Relaxed structures from a DFT study of Ru at the Σ9 (114)[1-10] symmetric tilt grain boundary in fcc Rh

They can include metastable forms and reference structures, such as a clean host or a free molecule. Learned potentials proposed many of the starting structures, and made any amorphous part.

A slab (Rh215Ru, net moment 4.2 μB), relaxed in r2SCAN with the first 32 atoms held:
216
Lattice="10.7498 0 0 5.3749 11.4019 0 0 0 37.09" pbc="T T F"
Rh 3.36 7.096 17.914
Rh 6.048 7.096 17.914
Rh 8.735 7.096 17.914
Rh 11.423 7.096 17.914
Rh 2.017 0.627 18.522
Rh 4.704 0.627 18.522
Rh 7.391 0.627 18.522
Rh 10.079 0.627 18.522
Rh 4.704 5.004 19.015
Rh 7.391 5.004 19.015
Rh 10.079 5.004 19.015
Rh 12.767 5.004 19.015
Rh 4.704 8.548 19.587
Rh 7.391 8.548 19.587
Rh 10.079 8.548 19.587
Rh 12.767 8.548 19.587
Rh 3.36 2.859 19.709
Rh 6.048 2.859 19.709
Rh 8.735 2.859 19.709
Rh 11.423 2.859 19.709
Rh 6.048 10.693 20.263
Rh 8.735 10.693 20.263
Rh 11.423 10.693 20.263
Rh 14.11 10.693 20.263
Rh 3.36 6.315 20.772
Rh 6.048 6.315 20.772
Rh 8.735 6.315 20.772
Rh 11.423 6.315 20.772
Rh 2.017 1.376 21.355
Rh 4.704 1.376 21.355
Rh 7.391 1.376 21.355
Rh 10.079 1.376 21.355
Rh 3.361 5.947 6.498
Rh 6.048 5.947 6.498
Rh 8.736 5.947 6.498
Rh 11.423 5.947 6.498
Rh 3.36 3.238 7.383
Rh 6.048 3.238 7.383
Rh 8.735 3.238 7.383
Rh 11.423 3.238 7.383
Rh 4.704 7.885 7.696
Rh 7.391 7.885 7.696
Rh 10.079 7.885 7.696
Rh 12.766 7.885 7.696
Rh 2.016 0.885 7.955
Rh 4.704 0.885 7.955
Rh 7.391 0.885 7.955
Rh 10.079 0.885 7.955
Rh 4.705 5.326 8.582
Rh 7.392 5.326 8.582
Rh 10.08 5.326 8.582
Rh 12.767 5.326 8.582
Rh 6.048 9.922 8.886
Rh 8.736 9.922 8.886
Rh 11.423 9.922 8.886
Rh 14.111 9.922 8.886
Rh 2.017 2.855 9.573
Rh 4.705 2.855 9.573
Rh 7.392 2.855 9.573
Rh 10.079 2.855 9.573
Rh 6.049 7.318 9.898
Rh 8.736 7.318 9.898
Rh 11.423 7.318 9.898
Rh 14.111 7.318 9.898
Rh 2.017 0.31 10.415
Rh 4.704 0.31 10.415
Rh 7.392 0.31 10.415
Rh 10.079 0.31 10.415
Rh 3.361 4.776 10.811
Rh 6.048 4.776 10.811
Rh 8.736 4.776 10.811
Rh 11.423 4.776 10.811
Rh 4.705 9.212 11.216
Rh 7.393 9.212 11.216
Rh 10.08 9.212 11.216
Rh 12.767 9.212 11.216
Rh 3.361 2.223 11.753
Rh 6.048 2.223 11.753
Rh 8.736 2.223 11.753
Rh 11.423 2.223 11.753
Rh 4.705 6.691 12.119
Rh 7.392 6.691 12.119
Rh 10.079 6.691 12.119
Rh 12.767 6.691 12.119
Rh 6.048 11.081 12.633
Rh 8.736 11.081 12.633
Rh 11.423 11.081 12.633
Rh 14.111 11.081 12.633
Rh 2.017 4.149 13.04
Rh 4.705 4.149 13.04
Rh 7.392 4.149 13.04
Rh 10.08 4.149 13.04
Rh 6.048 8.592 13.503
Rh 8.736 8.592 13.503
Rh 11.423 8.592 13.503
Rh 14.111 8.592 13.503
Rh 2.017 1.558 13.975
Rh 4.704 1.558 13.975
Rh 7.392 1.558 13.975
Rh 10.079 1.558 13.975
Rh 3.36 6.081 14.351
Rh 6.048 6.081 14.351
Rh 8.735 6.081 14.351
Rh 11.422 6.081 14.351
Rh 7.393 10.46 14.944
Rh 10.08 10.46 14.943
Rh 12.767 10.46 14.943
Rh 15.455 10.46 14.944
Rh 3.361 3.476 15.217
Rh 6.048 3.476 15.217
Rh 8.736 3.476 15.217
Rh 11.423 3.476 15.217
Rh 4.704 7.988 15.782
Rh 7.391 7.989 15.782
Rh 10.079 7.988 15.782
Rh 12.766 7.989 15.782
Rh 0.673 0.943 16.233
Rh 3.361 0.943 16.233
Rh 6.048 0.943 16.233
Rh 8.735 0.943 16.234
Rh 4.704 5.369 16.478
Rh 7.391 5.369 16.479
Rh 10.079 5.369 16.478
Rh 12.766 5.369 16.479
Rh 2.017 2.934 17.415
Rh 4.705 2.934 17.415
Rh 7.392 2.934 17.415
Rh 10.079 2.934 17.415
Rh 6.047 9.838 17.381
Rh 8.735 9.837 17.382
Rh 11.422 9.837 17.381
Rh 14.11 9.837 17.381
Rh 2.016 4.14 21.917
Rh 4.704 4.139 21.917
Rh 7.391 4.14 21.918
Rh 10.078 4.139 21.917
Rh 6.048 8.629 21.875
Rh 8.735 8.629 21.875
Rh 11.423 8.628 21.875
Rh 14.11 8.628 21.876
Rh 6.047 11.062 22.81
Rh 8.735 11.062 22.81
Rh 11.422 11.061 22.809
Rh 14.11 11.061 22.808
Rh 4.703 6.649 23.067
Rh 7.391 6.649 23.068
Rh 10.08 6.649 23.067
Rh 12.766 6.648 23.069
Rh 3.36 2.279 23.473
Rh 6.047 2.279 23.474
Rh 8.735 2.279 23.474
Rh 11.422 2.279 23.473
Rh 4.706 9.167 24.072
Rh 7.391 9.171 24.079
Rh 10.076 9.167 24.072
Rh 12.766 9.171 24.08
Rh 3.361 4.754 24.35
Rh 6.049 4.753 24.349
Rh 8.735 4.753 24.349
Rh 11.423 4.754 24.35
Rh 2.016 0.364 24.937
Rh 4.707 0.361 24.937
Rh 7.391 0.366 24.93
Rh 10.076 0.361 24.937
Rh 6.047 7.271 25.34
Rh 8.736 7.271 25.34
Rh 11.423 7.272 25.343
Rh 14.109 7.272 25.343
Rh 4.702 2.878 25.749
Rh 10.081 2.878 25.749
Rh 2.016 2.871 25.751
Rh 7.391 2.872 25.755
Rh 6.044 9.845 26.274
Rh 8.738 9.845 26.275
Rh 11.433 9.848 26.278
Rh 14.1 9.848 26.279
Rh 4.704 5.376 26.629
Rh 7.391 5.375 26.628
Rh 10.078 5.376 26.629
Rh 12.766 5.374 26.624
Rh 0.669 0.959 27.149
Rh 3.364 0.959 27.149
Rh 6.057 0.948 27.155
Rh 8.725 0.948 27.154
Rh 4.705 7.888 27.569
Rh 7.39 7.892 27.569
Rh 10.075 7.888 27.568
Rh 12.765 7.909 27.573
Rh 3.361 3.464 27.981
Rh 6.047 3.463 27.983
Rh 8.735 3.463 27.983
Rh 11.421 3.464 27.981
Ru 12.767 10.446 28.513
Rh 7.392 10.464 28.47
Rh 10.098 10.46 28.473
Rh 15.435 10.46 28.473
Rh 3.356 6.036 28.916
Rh 6.046 6.041 28.924
Rh 8.737 6.041 28.924
Rh 11.427 6.036 28.916
Rh 2.017 1.622 29.423
Rh 4.707 1.625 29.43
Rh 7.392 1.616 29.402
Rh 10.077 1.625 29.43
Rh 6.052 8.572 29.723
Rh 8.732 8.572 29.723
Rh 11.423 8.571 29.726
Rh 14.111 8.571 29.726
Rh 2.017 4.142 30.099
Rh 4.704 4.146 30.099
Rh 10.079 4.146 30.099
Rh 7.392 4.151 30.103
Rh 6.051 11.106 30.585
Rh 8.732 11.106 30.584
Rh 11.429 11.111 30.59
Rh 14.104 11.111 30.59

A slab (Rh215Ru, net moment 2.1 μB), relaxed in r2SCAN with the first 32 atoms held:
216
Lattice="10.7498 0 0 5.3749 11.4019 0 0 0 37.09" pbc="T T F"
Rh 3.36 7.096 17.914
Rh 6.048 7.096 17.914
Rh 8.735 7.096 17.914
Rh 11.423 7.096 17.914
Rh 2.017 0.627 18.522
Rh 4.704 0.627 18.522
Rh 7.391 0.627 18.522
Rh 10.079 0.627 18.522
Rh 4.704 5.004 19.015
Rh 7.391 5.004 19.015
Rh 10.079 5.004 19.015
Rh 12.767 5.004 19.015
Rh 4.704 8.548 19.587
Rh 7.391 8.548 19.587
Rh 10.079 8.548 19.587
Rh 12.767 8.548 19.587
Rh 3.36 2.859 19.709
Rh 6.048 2.859 19.709
Rh 8.735 2.859 19.709
Rh 11.423 2.859 19.709
Rh 6.048 10.693 20.263
Rh 8.735 10.693 20.263
Rh 11.423 10.693 20.263
Rh 14.11 10.693 20.263
Rh 3.36 6.315 20.772
Rh 6.048 6.315 20.772
Rh 8.735 6.315 20.772
Rh 11.423 6.315 20.772
Rh 2.017 1.376 21.355
Rh 4.704 1.376 21.355
Rh 7.391 1.376 21.355
Rh 10.079 1.376 21.355
Rh 8.738 5.942 6.505
Rh 11.421 5.942 6.506
Rh 3.368 5.951 6.502
Rh 6.042 5.951 6.501
Rh 8.735 3.242 7.384
Rh 11.423 3.242 7.384
Rh 3.37 3.276 7.382
Rh 6.039 3.276 7.382
Rh 4.704 7.881 7.694
Rh 7.39 7.888 7.694
Rh 10.079 7.88 7.698
Rh 12.768 7.888 7.694
Rh 2.021 0.883 7.962
Rh 4.705 0.898 7.963
Rh 7.388 0.883 7.962
Rh 10.079 0.892 7.957
Ru 4.705 5.331 8.555
Rh 7.375 5.329 8.586
Rh 10.08 5.327 8.586
Rh 12.784 5.328 8.586
Rh 6.049 9.919 8.894
Rh 8.736 9.918 8.889
Rh 11.424 9.918 8.889
Rh 14.111 9.918 8.894
Rh 2.018 2.856 9.571
Rh 4.705 2.877 9.568
Rh 7.392 2.856 9.571
Rh 10.08 2.859 9.574
Rh 6.04 7.303 9.894
Rh 8.733 7.319 9.897
Rh 11.427 7.319 9.897
Rh 14.12 7.303 9.894
Rh 2.018 0.311 10.417
Rh 4.705 0.304 10.419
Rh 7.391 0.312 10.417
Rh 10.079 0.31 10.416
Rh 3.367 4.781 10.806
Rh 6.042 4.781 10.806
Rh 8.734 4.778 10.809
Rh 11.425 4.778 10.809
Rh 4.705 9.209 11.214
Rh 7.394 9.214 11.22
Rh 10.08 9.208 11.222
Rh 12.766 9.214 11.22
Rh 3.363 2.225 11.749
Rh 6.046 2.225 11.749
Rh 8.734 2.224 11.752
Rh 11.425 2.224 11.752
Rh 4.705 6.692 12.124
Rh 7.391 6.692 12.117
Rh 10.08 6.693 12.118
Rh 12.768 6.692 12.118
Rh 6.048 11.08 12.633
Rh 8.736 11.082 12.634
Rh 11.423 11.082 12.634
Rh 14.111 11.08 12.633
Rh 2.015 4.148 13.045
Rh 4.705 4.15 13.038
Rh 7.395 4.148 13.045
Rh 10.08 4.151 13.038
Rh 6.049 8.592 13.503
Rh 8.736 8.592 13.505
Rh 11.424 8.592 13.505
Rh 14.11 8.592 13.503
Rh 2.017 1.559 13.974
Rh 4.704 1.557 13.973
Rh 7.391 1.559 13.974
Rh 10.079 1.559 13.973
Rh 3.36 6.08 14.351
Rh 6.048 6.08 14.351
Rh 8.735 6.082 14.35
Rh 11.423 6.082 14.35
Rh 7.392 10.46 14.945
Rh 10.08 10.46 14.945
Rh 12.768 10.46 14.945
Rh 15.455 10.46 14.944
Rh 3.361 3.476 15.217
Rh 6.048 3.476 15.217
Rh 8.735 3.477 15.217
Rh 11.423 3.477 15.217
Rh 4.704 7.989 15.782
Rh 7.392 7.989 15.783
Rh 10.079 7.989 15.784
Rh 12.766 7.989 15.783
Rh 0.673 0.943 16.233
Rh 3.361 0.944 16.233
Rh 6.048 0.944 16.233
Rh 8.736 0.943 16.234
Rh 4.704 5.369 16.478
Rh 7.392 5.369 16.478
Rh 10.079 5.369 16.479
Rh 12.766 5.369 16.479
Rh 2.017 2.935 17.415
Rh 4.705 2.934 17.415
Rh 7.393 2.935 17.415
Rh 10.079 2.935 17.412
Rh 6.047 9.837 17.382
Rh 8.735 9.838 17.382
Rh 11.422 9.838 17.382
Rh 14.11 9.837 17.382
Rh 2.016 4.139 21.919
Rh 4.703 4.139 21.918
Rh 7.391 4.139 21.919
Rh 10.078 4.138 21.917
Rh 6.048 8.629 21.876
Rh 8.735 8.629 21.876
Rh 11.423 8.629 21.876
Rh 14.11 8.629 21.876
Rh 6.047 11.062 22.809
Rh 8.735 11.062 22.809
Rh 11.422 11.062 22.809
Rh 14.109 11.062 22.809
Rh 4.704 6.648 23.067
Rh 7.391 6.648 23.067
Rh 10.079 6.648 23.067
Rh 12.766 6.648 23.067
Rh 3.36 2.279 23.474
Rh 6.048 2.279 23.474
Rh 8.735 2.279 23.473
Rh 11.422 2.279 23.473
Rh 4.704 9.17 24.077
Rh 7.391 9.17 24.077
Rh 10.079 9.17 24.077
Rh 12.766 9.17 24.077
Rh 3.361 4.753 24.35
Rh 6.048 4.753 24.35
Rh 8.735 4.753 24.35
Rh 11.423 4.753 24.35
Rh 2.016 0.363 24.935
Rh 4.704 0.363 24.935
Rh 7.391 0.363 24.935
Rh 10.079 0.363 24.935
Rh 6.048 7.27 25.341
Rh 8.735 7.27 25.341
Rh 11.422 7.27 25.341
Rh 14.11 7.27 25.341
Rh 2.016 2.875 25.753
Rh 4.704 2.875 25.753
Rh 7.391 2.875 25.753
Rh 10.079 2.875 25.753
Rh 6.047 9.843 26.273
Rh 8.735 9.843 26.273
Rh 11.422 9.843 26.273
Rh 14.11 9.843 26.273
Rh 4.704 5.375 26.63
Rh 7.391 5.375 26.63
Rh 10.078 5.375 26.63
Rh 12.766 5.375 26.63
Rh 0.673 0.959 27.148
Rh 3.36 0.959 27.148
Rh 6.048 0.959 27.148
Rh 8.735 0.959 27.148
Rh 4.703 7.888 27.569
Rh 7.39 7.888 27.569
Rh 10.078 7.888 27.569
Rh 12.765 7.888 27.569
Rh 3.36 3.464 27.984
Rh 6.047 3.464 27.984
Rh 8.735 3.464 27.984
Rh 11.422 3.464 27.984
Rh 7.392 10.46 28.474
Rh 10.079 10.46 28.474
Rh 12.767 10.46 28.474
Rh 15.454 10.46 28.474
Rh 3.36 6.038 28.925
Rh 6.048 6.038 28.925
Rh 8.735 6.038 28.925
Rh 11.423 6.038 28.925
Rh 2.017 1.624 29.427
Rh 4.705 1.624 29.427
Rh 7.392 1.624 29.427
Rh 10.079 1.624 29.427
Rh 6.048 8.569 29.725
Rh 8.736 8.569 29.725
Rh 11.423 8.569 29.725
Rh 14.11 8.569 29.725
Rh 2.017 4.142 30.102
Rh 4.704 4.142 30.102
Rh 7.391 4.142 30.102
Rh 10.079 4.142 30.102
Rh 6.048 11.108 30.59
Rh 8.735 11.108 30.59
Rh 11.423 11.108 30.59
Rh 14.11 11.108 30.59

A slab (Rh215Ru, net moment 4.2 μB), relaxed in r2SCAN with the first 32 atoms held:
216
Lattice="10.7498 0 0 5.3749 11.4019 0 0 0 37.09" pbc="T T F"
Rh 3.36 7.096 17.914
Rh 6.048 7.096 17.914
Rh 8.735 7.096 17.914
Rh 11.423 7.096 17.914
Rh 2.017 0.627 18.522
Rh 4.704 0.627 18.522
Rh 7.391 0.627 18.522
Rh 10.079 0.627 18.522
Rh 4.704 5.004 19.015
Rh 7.391 5.004 19.015
Rh 10.079 5.004 19.015
Rh 12.767 5.004 19.015
Rh 4.704 8.548 19.587
Rh 7.391 8.548 19.587
Rh 10.079 8.548 19.587
Rh 12.767 8.548 19.587
Rh 3.36 2.859 19.709
Rh 6.048 2.859 19.709
Rh 8.735 2.859 19.709
Rh 11.423 2.859 19.709
Rh 6.048 10.693 20.263
Rh 8.735 10.693 20.263
Rh 11.423 10.693 20.263
Rh 14.11 10.693 20.263
Rh 3.36 6.315 20.772
Rh 6.048 6.315 20.772
Rh 8.735 6.315 20.772
Rh 11.423 6.315 20.772
Rh 2.017 1.376 21.355
Rh 4.704 1.376 21.355
Rh 7.391 1.376 21.355
Rh 10.079 1.376 21.355
Rh 3.361 5.946 6.498
Rh 6.048 5.946 6.498
Rh 8.736 5.946 6.498
Rh 11.423 5.946 6.498
Rh 3.361 3.239 7.383
Rh 6.048 3.239 7.383
Rh 8.735 3.239 7.383
Rh 11.423 3.239 7.383
Rh 4.704 7.884 7.696
Rh 7.391 7.884 7.696
Rh 10.079 7.884 7.696
Rh 12.766 7.884 7.696
Rh 2.017 0.885 7.955
Rh 4.704 0.885 7.955
Rh 7.392 0.885 7.955
Rh 10.079 0.885 7.955
Rh 4.705 5.326 8.582
Rh 7.392 5.326 8.582
Rh 10.08 5.326 8.582
Rh 12.767 5.326 8.582
Rh 6.048 9.922 8.886
Rh 8.736 9.922 8.886
Rh 11.423 9.922 8.886
Rh 14.111 9.922 8.886
Rh 2.017 2.854 9.573
Rh 4.705 2.854 9.573
Rh 7.392 2.854 9.573
Rh 10.079 2.854 9.573
Rh 6.049 7.319 9.898
Rh 8.736 7.319 9.898
Rh 11.423 7.319 9.898
Rh 14.111 7.319 9.898
Rh 2.017 0.31 10.415
Rh 4.704 0.31 10.415
Rh 7.392 0.31 10.415
Rh 10.079 0.31 10.415
Rh 3.361 4.776 10.811
Rh 6.048 4.776 10.811
Rh 8.736 4.776 10.811
Rh 11.423 4.776 10.811
Rh 4.705 9.212 11.216
Rh 7.393 9.212 11.216
Rh 10.08 9.212 11.216
Rh 12.767 9.212 11.216
Rh 3.361 2.223 11.753
Rh 6.048 2.223 11.753
Rh 8.736 2.223 11.753
Rh 11.423 2.223 11.753
Rh 4.705 6.691 12.119
Rh 7.392 6.691 12.119
Rh 10.079 6.691 12.119
Rh 12.767 6.691 12.119
Rh 6.048 11.081 12.633
Rh 8.736 11.081 12.633
Rh 11.423 11.081 12.633
Rh 14.11 11.081 12.633
Rh 2.017 4.149 13.04
Rh 4.705 4.149 13.04
Rh 7.392 4.149 13.04
Rh 10.08 4.149 13.04
Rh 6.048 8.592 13.503
Rh 8.736 8.592 13.503
Rh 11.423 8.592 13.503
Rh 14.111 8.592 13.503
Rh 2.017 1.558 13.975
Rh 4.704 1.558 13.975
Rh 7.392 1.558 13.975
Rh 10.079 1.558 13.975
Rh 3.36 6.081 14.351
Rh 6.048 6.081 14.351
Rh 8.735 6.081 14.351
Rh 11.422 6.081 14.351
Rh 7.393 10.46 14.944
Rh 10.08 10.46 14.944
Rh 12.767 10.46 14.944
Rh 15.455 10.46 14.944
Rh 3.361 3.476 15.217
Rh 6.048 3.476 15.217
Rh 8.736 3.476 15.217
Rh 11.423 3.476 15.217
Rh 4.704 7.989 15.782
Rh 7.391 7.989 15.782
Rh 10.079 7.989 15.782
Rh 12.766 7.989 15.782
Rh 0.673 0.943 16.234
Rh 3.361 0.943 16.234
Rh 6.048 0.943 16.233
Rh 8.735 0.943 16.234
Rh 4.704 5.369 16.479
Rh 7.391 5.369 16.478
Rh 10.079 5.369 16.479
Rh 12.766 5.369 16.478
Rh 2.017 2.935 17.415
Rh 4.705 2.935 17.415
Rh 7.392 2.935 17.415
Rh 10.079 2.935 17.415
Rh 6.047 9.837 17.382
Rh 8.735 9.837 17.382
Rh 11.422 9.837 17.381
Rh 14.11 9.837 17.382
Rh 2.016 4.138 21.921
Rh 4.704 4.14 21.918
Rh 7.39 4.14 21.918
Rh 10.078 4.138 21.92
Rh 6.048 8.628 21.876
Rh 8.735 8.628 21.875
Rh 11.423 8.629 21.876
Rh 14.11 8.628 21.876
Rh 6.047 11.06 22.809
Rh 8.734 11.062 22.809
Rh 11.422 11.062 22.809
Rh 14.11 11.062 22.809
Rh 4.704 6.646 23.067
Rh 7.391 6.646 23.067
Rh 10.078 6.648 23.068
Rh 12.767 6.648 23.068
Rh 3.363 2.28 23.466
Rh 6.048 2.281 23.476
Rh 8.732 2.28 23.466
Rh 11.422 2.278 23.478
Rh 4.704 9.171 24.076
Rh 7.391 9.171 24.076
Rh 10.079 9.17 24.077
Rh 12.766 9.17 24.077
Rh 11.423 4.755 24.346
Rh 3.359 4.752 24.355
Rh 6.048 4.755 24.355
Rh 8.737 4.752 24.355
Rh 2.015 0.365 24.935
Rh 4.703 0.365 24.933
Rh 7.392 0.365 24.933
Rh 10.08 0.365 24.935
Rh 6.048 7.268 25.34
Rh 8.733 7.272 25.338
Rh 11.422 7.269 25.34
Rh 14.112 7.272 25.338
Rh 2.007 2.878 25.76
Rh 4.701 2.876 25.756
Rh 7.394 2.876 25.756
Rh 10.088 2.879 25.76
Rh 6.048 9.841 26.27
Rh 8.734 9.845 26.272
Rh 11.422 9.844 26.271
Rh 14.111 9.845 26.272
Rh 4.7 5.375 26.634
Rh 7.395 5.375 26.633
Rh 10.087 5.367 26.639
Rh 12.757 5.367 26.638
Rh 3.364 0.958 27.146
Rh 6.048 0.962 27.149
Rh 8.732 0.958 27.146
Rh 0.673 0.986 27.152
Rh 4.702 7.89 27.567
Rh 7.392 7.89 27.567
Rh 10.078 7.891 27.566
Rh 12.765 7.891 27.566
Rh 3.338 3.461 27.984
Rh 6.047 3.466 27.984
Rh 8.756 3.461 27.984
Ru 11.422 3.464 28.009
Rh 7.391 10.464 28.471
Rh 10.079 10.463 28.474
Rh 12.767 10.462 28.474
Rh 15.456 10.464 28.471
Rh 3.36 6.042 28.929
Rh 6.048 6.038 28.921
Rh 8.736 6.042 28.929
Rh 11.423 6.039 28.904
Rh 2.006 1.624 29.414
Rh 4.7 1.624 29.425
Rh 7.397 1.624 29.425
Rh 10.091 1.624 29.414
Rh 6.048 8.57 29.722
Rh 8.736 8.571 29.723
Rh 11.423 8.576 29.726
Rh 14.11 8.571 29.723
Rh 4.707 4.142 30.096
Rh 7.389 4.142 30.096
Rh 2.007 4.152 30.099
Rh 10.088 4.152 30.099
Rh 6.048 11.104 30.591
Rh 8.736 11.098 30.594
Rh 11.423 11.116 30.587
Rh 14.11 11.098 30.594

A slab (Rh216, net moment 4 μB), relaxed in r2SCAN with the first 32 atoms held:
216
Lattice="10.7498 0 0 5.3749 11.4019 0 0 0 37.09" pbc="T T F"
Rh 3.36 7.096 17.914
Rh 6.048 7.096 17.914
Rh 8.735 7.096 17.914
Rh 11.423 7.096 17.914
Rh 2.017 0.627 18.522
Rh 4.704 0.627 18.522
Rh 7.391 0.627 18.522
Rh 10.079 0.627 18.522
Rh 4.704 5.004 19.015
Rh 7.391 5.004 19.015
Rh 10.079 5.004 19.015
Rh 12.767 5.004 19.015
Rh 4.704 8.548 19.587
Rh 7.391 8.548 19.587
Rh 10.079 8.548 19.587
Rh 12.767 8.548 19.587
Rh 3.36 2.859 19.709
Rh 6.048 2.859 19.709
Rh 8.735 2.859 19.709
Rh 11.423 2.859 19.709
Rh 6.048 10.693 20.263
Rh 8.735 10.693 20.263
Rh 11.423 10.693 20.263
Rh 14.11 10.693 20.263
Rh 3.36 6.315 20.772
Rh 6.048 6.315 20.772
Rh 8.735 6.315 20.772
Rh 11.423 6.315 20.772
Rh 2.017 1.376 21.355
Rh 4.704 1.376 21.355
Rh 7.391 1.376 21.355
Rh 10.079 1.376 21.355
Rh 3.361 5.951 6.506
Rh 6.049 5.951 6.506
Rh 8.736 5.951 6.506
Rh 11.424 5.951 6.506
Rh 3.361 3.239 7.389
Rh 6.048 3.239 7.389
Rh 8.736 3.239 7.389
Rh 11.423 3.239 7.389
Rh 4.704 7.887 7.702
Rh 7.392 7.887 7.702
Rh 10.079 7.887 7.702
Rh 12.766 7.887 7.702
Rh 2.018 0.886 7.961
Rh 4.705 0.886 7.961
Rh 7.393 0.886 7.961
Rh 10.08 0.886 7.961
Rh 4.705 5.327 8.587
Rh 7.392 5.327 8.587
Rh 10.08 5.327 8.587
Rh 12.767 5.327 8.587
Rh 6.049 9.923 8.892
Rh 8.736 9.923 8.892
Rh 11.423 9.923 8.892
Rh 14.111 9.923 8.892
Rh 2.017 2.856 9.578
Rh 4.705 2.856 9.578
Rh 7.392 2.856 9.578
Rh 10.08 2.856 9.578
Rh 6.049 7.32 9.903
Rh 8.736 7.32 9.903
Rh 11.424 7.32 9.903
Rh 14.111 7.32 9.903
Rh 2.017 0.312 10.42
Rh 4.705 0.312 10.42
Rh 7.392 0.312 10.42
Rh 10.079 0.312 10.42
Rh 3.361 4.778 10.815
Rh 6.048 4.778 10.815
Rh 8.736 4.778 10.815
Rh 11.423 4.778 10.815
Rh 4.705 9.213 11.221
Rh 7.393 9.213 11.221
Rh 10.08 9.213 11.221
Rh 12.768 9.213 11.221
Rh 3.361 2.224 11.757
Rh 6.048 2.224 11.757
Rh 8.736 2.224 11.757
Rh 11.423 2.224 11.757
Rh 4.705 6.692 12.123
Rh 7.392 6.692 12.123
Rh 10.079 6.692 12.123
Rh 12.767 6.692 12.123
Rh 6.048 11.082 12.637
Rh 8.736 11.082 12.636
Rh 11.423 11.082 12.637
Rh 14.111 11.082 12.637
Rh 2.017 4.15 13.044
Rh 4.705 4.15 13.044
Rh 7.392 4.15 13.044
Rh 10.08 4.15 13.044
Rh 6.048 8.593 13.506
Rh 8.736 8.593 13.506
Rh 11.423 8.593 13.506
Rh 14.111 8.593 13.506
Rh 2.017 1.559 13.978
Rh 4.704 1.559 13.978
Rh 7.392 1.559 13.978
Rh 10.079 1.559 13.978
Rh 3.36 6.082 14.354
Rh 6.048 6.082 14.354
Rh 8.735 6.082 14.354
Rh 11.422 6.082 14.354
Rh 7.393 10.461 14.947
Rh 10.08 10.46 14.947
Rh 12.767 10.46 14.947
Rh 15.455 10.46 14.947
Rh 3.361 3.477 15.22
Rh 6.048 3.477 15.22
Rh 8.736 3.477 15.22
Rh 11.423 3.477 15.22
Rh 4.704 7.989 15.784
Rh 7.391 7.989 15.784
Rh 10.079 7.989 15.784
Rh 12.766 7.989 15.784
Rh 0.673 0.944 16.235
Rh 3.361 0.944 16.235
Rh 6.048 0.944 16.235
Rh 8.736 0.944 16.235
Rh 4.704 5.369 16.48
Rh 7.391 5.369 16.48
Rh 10.079 5.369 16.48
Rh 12.766 5.369 16.48
Rh 2.017 2.935 17.416
Rh 4.705 2.935 17.416
Rh 7.392 2.935 17.416
Rh 10.079 2.935 17.416
Rh 6.047 9.837 17.384
Rh 8.735 9.837 17.383
Rh 11.422 9.837 17.384
Rh 14.11 9.837 17.384
Rh 2.016 4.139 21.918
Rh 4.703 4.139 21.918
Rh 7.391 4.139 21.918
Rh 10.078 4.139 21.918
Rh 6.048 8.628 21.875
Rh 8.735 8.628 21.875
Rh 11.423 8.629 21.875
Rh 14.11 8.629 21.875
Rh 6.047 11.061 22.808
Rh 8.735 11.061 22.808
Rh 11.422 11.061 22.808
Rh 14.109 11.061 22.808
Rh 4.704 6.648 23.066
Rh 7.391 6.648 23.066
Rh 10.079 6.648 23.066
Rh 12.766 6.648 23.066
Rh 3.36 2.279 23.472
Rh 6.048 2.279 23.473
Rh 8.735 2.279 23.472
Rh 11.422 2.279 23.472
Rh 4.704 9.169 24.075
Rh 7.391 9.169 24.075
Rh 10.079 9.169 24.075
Rh 12.766 9.17 24.076
Rh 3.36 4.753 24.349
Rh 6.048 4.753 24.349
Rh 8.736 4.753 24.349
Rh 11.423 4.753 24.349
Rh 2.016 0.363 24.932
Rh 4.704 0.363 24.933
Rh 7.391 0.363 24.933
Rh 10.079 0.363 24.933
Rh 6.048 7.27 25.339
Rh 8.735 7.27 25.339
Rh 11.422 7.27 25.338
Rh 14.11 7.27 25.338
Rh 2.016 2.875 25.751
Rh 4.704 2.875 25.751
Rh 7.391 2.875 25.75
Rh 10.079 2.875 25.751
Rh 6.048 9.843 26.27
Rh 8.735 9.843 26.27
Rh 11.422 9.843 26.27
Rh 14.11 9.843 26.27
Rh 4.704 5.375 26.628
Rh 7.391 5.375 26.628
Rh 10.079 5.375 26.628
Rh 12.766 5.375 26.628
Rh 0.673 0.959 27.145
Rh 3.36 0.959 27.145
Rh 6.047 0.959 27.146
Rh 8.735 0.96 27.146
Rh 4.703 7.888 27.566
Rh 7.39 7.888 27.566
Rh 10.078 7.888 27.566
Rh 12.765 7.888 27.566
Rh 3.36 3.465 27.982
Rh 6.047 3.464 27.982
Rh 8.734 3.464 27.982
Rh 11.422 3.465 27.982
Rh 7.392 10.46 28.471
Rh 10.078 10.46 28.471
Rh 12.767 10.461 28.471
Rh 15.455 10.46 28.471
Rh 3.361 6.038 28.922
Rh 6.048 6.038 28.922
Rh 8.735 6.038 28.922
Rh 11.422 6.038 28.922
Rh 2.017 1.624 29.424
Rh 4.704 1.624 29.424
Rh 7.392 1.625 29.426
Rh 10.08 1.624 29.424
Rh 6.048 8.569 29.721
Rh 8.736 8.569 29.721
Rh 11.423 8.569 29.721
Rh 14.11 8.569 29.721
Rh 2.017 4.143 30.099
Rh 4.704 4.143 30.099
Rh 7.392 4.143 30.1
Rh 10.079 4.143 30.099
Rh 6.048 11.109 30.586
Rh 8.735 11.109 30.586
Rh 11.422 11.108 30.586
Rh 14.111 11.108 30.586
